Formula  Space group  Case  Functional  Remark  Result
WTiO4  Imm2  -  r2SCAN+D3(BJ)-ATM  -  near-Fermi-level density of states (DOS, window half-width ≈ 0.2 eV) 0.283 states/eV per atom
N3 Nb1 Ti1 Zr1  P3m1  -  PBE  -  near-Fermi-level density of states (DOS, window half-width ≈ 0.2 eV) 0.394 states/eV per atom
A15 Nb3Sn  Pm-3n  -  PBE  doubtful: the average over energy may be far from the value at the Fermi level itself, and can even change the other way  near-Fermi-level density of states (DOS, window half-width ≈ 0.2 eV) 1.472 states/eV per atom
ZrTi4N5  Immm  -1% biaxial strain in the (001) plane  r2SCAN  -  near-Fermi-level density of states (DOS, window half-width ≈ 0.2 eV) 0.408 states/eV per atom; E(ε) − E(0) 3.914 meV per atom; average in-plane stress (tensile positive) -5.862 GPa
Hf1 Se2 Te2 Zr1  -  two-dimensional (2D) nanosheet  PBEsol  -  near-Fermi-level density of states (DOS, window half-width ≈ 0.2 eV) 0.166 states/eV per atom
ZrWN2  P-6m2  -  LDA  -  near-Fermi-level density of states (DOS, window half-width ≈ 0.2 eV) 0.171 states/eV per atom; average band velocity magnitude at EF 2.904 10⁵ m/s
D023 HfAl3  -  -1% uniaxial strain along [001]  PBE  -  near-Fermi-level density of states (DOS, window half-width ≈ 0.2 eV) 0.286 states/eV per atom
ZrTiN2  P4/mmm  -  WC  -  near-Fermi-level density of states (DOS, window half-width ≈ 0.2 eV) 0.403 states/eV per atom; average band velocity magnitude at EF 7.525 10⁵ m/s